* HfZrB₄ [P6/mmm], substitutional sodium on the zirconium site (Na_{Zr}), 1 in 4: DFT-r2SCAN N(E) within ~0.4 eV of E_F 0.134 states/eV per atom